DFT results

According to revPBE+D3(BJ), a (11-20)-oriented GaAlP<sub>2</sub> surface in P3m1, trigonal (5.8 Å thick film) has an ionization energy of 5.67 eV. At the DFT (r2SCAN) level, a (110)-oriented YHg surface in Pm-3m, cubic (15.6 Å thick film) shows an average nearest-neighbor distance ⟨d<sub>NN</sub>⟩ of 3.182 angstrom, a z<sub>max</sub> − z<sub>min</sub> of the slab's atomic positions of 13.07 angstrom and a shortest interatomic distance d<sub>min</sub> of 3.173 angstrom. According to DFT-PBEsol, a (11-20)-oriented TiNi<sub>3</sub>Al<sub>2</sub> surface in P-3m1, trigonal (6.1 Å thick film) has a surface energy per unit area of 1.95 J/m2. According to DFT-PBE, the (100) surface of V2Al5 in P4/mbm (13.4 Å film) has a DOS near E<sub>F</sub> (about ±0.2 eV) of 0.875 states/eV per atom. At the HSE06@PBE level, a nanosheet of Ge<sub>2</sub>SSe in Pmc2<sub>1</sub>, orthorhombic (1-layer) shows a conduction band minimum below the vacuum level of 3.10 eV. As measured, MoSe2 (2H, P63/mmc) has a smallest direct gap of 1.69 eV (single crystal, 77 K, A exciton series limit, E perpendicular to c, exciton absorption series). At the WC level, 3R-MoSe2 in R3m shows a calculated minimum direct band gap of 1.554 eV. According to DFT-PBE, a neutral Al vacancy (next to 4 As) in Al5PAs4 in I-4 (30-atom cell, from the pure elements) (remark: doubtful: it includes the strain energy of another functional's geometry) has a formation enthalpy of 4.04 eV. According to DFT-PBE, a (001)-oriented orthorhombic palladium monosilicide surface (9.1 Å thick film) (remark: doubtful: it includes the strain energy of another functional's geometry) has a surface energy per unit area of 1.52 J/m2. At the DFT (r2SCAN) level, a (11-20)-oriented AlBN<sub>2</sub> surface in R3m, rhombohedral (4.3 Å thick film) shows a calculated band gap of 1.63 eV. According to PBE0@PBE, Mo2TeS3 in Cm has a calculated minimum direct band gap of 2.349 eV. Experiment gives GaF3 (R-3c) a band gap of 9.8 eV. At the PBE0 level, rhombohedral gallium fluoride shows a calculated band gap of 7.82 eV. At the PBEsol+D3(BJ) level, a neutral Ga vacancy in beta-GaS in P63/mmc (32-atom cell, Ga-rich) (remark: doubtful: it includes the strain energy of another functional's geometry) shows a formation enthalpy of 3.67 eV. At the DFT (r2SCAN) level, a (0001)-oriented α-quartz beryllium fluoride surface (8.7 Å thick film) shows a conduction band minimum below the vacuum level of 2.16 eV. In the lab, InAs (F-43m) shows an ionisation energy of 5.42 eV. At the DFT (LDA) level, a (11-20)-oriented wurtzite indium arsenide surface (10.7 Å thick film) shows an ionization energy of 5.13 eV. According to DFT-PBEsol, a (110) film of IrCoAl2 (about 8 Å thick, with Ti for the outermost Al) has an average nearest-neighbor distance ⟨d<sub>NN</sub>⟩ of 2.493 angstrom, a vertical height h between the lowest and highest atoms of 6.508 angstrom and a minimum distance d<sub>min</sub> from a substitution site to any atom in the rest of the slab of 2.536 angstrom. At the revTPSS level, a (10-10)-oriented Sc<sub>2</sub>GaN<sub>3</sub> surface in P-3m1, trigonal (5.5 Å thick film) shows a conduction band minimum below the vacuum level of 3.21 eV. According to optB86b-vdW, P<sub>Si</sub> in PbSiGe<sub>2</sub> in Pmm2, orthorhombic (25% P-doped) has a DOS near E<sub>F</sub> (about ±0.4 eV) of 0.187 states/eV per atom. At the PET-OMAD-S (machine-learned potential) level, Ta<sub>2</sub>WMo<sub>2</sub> in Fmmm, orthorhombic shows a Voigt–Reuss–Hill shear modulus of 72.43 GPa, an isotropic Young's modulus in the Voigt–Reuss–Hill (VRH) scheme of 196.5 GPa, a ν<sub>H</sub> of 0.357, a polycrystalline P-wave velocity of 4.648 km s⁻¹, a polycrystalline transverse sound velocity of 2.193 km s⁻¹ and an elastic Debye temperature θ<sub>D</sub> of 290.0 K. According to DFT-PBEsol, Mo<sub>Zr</sub> in C15 ZrV<sub>2</sub> (1 out of 8) has a ΔE<sub>sub</sub> of -0.12 eV. According to DFT-PBE, the (111) surface of C in Fd-3m (10.3 Å film, hydrogen-capped) has a conduction band minimum below the vacuum level of 0.83 eV. According to DFT-PBEsol, a (010)-oriented Bi<sub>4</sub>S<sub>3</sub>Te<sub>3</sub> surface in Cm, monoclinic (6.3 Å thick film) (remark: doubtful: the cell's symmetry or starting geometry may have kept it from a lower structure) has a surface energy per unit area of 0.46 J/m2. According to MACE-MPA-0 (machine-learned potential), V<sub>2</sub>MnCo in P4/mmm, tetragonal has a formation energy from the elements of -0.21 eV per atom. According to DFT-PBE, a (100)-oriented NbReSi<sub>4</sub> surface in C2/m, monoclinic (11.9 Å thick film) has a DOS near E<sub>F</sub> (about ±0.2 eV) of 0.480 states/eV per atom. According to DFT-PBE, BeCo in Pm-3m has a DOS near E<sub>F</sub> (about ±0.4 eV) of 0.921 states/eV per atom, a DOS spin polarization near E<sub>F</sub> of -38.48 % and a largest atomic spin magnetic moment of 0.367 μB.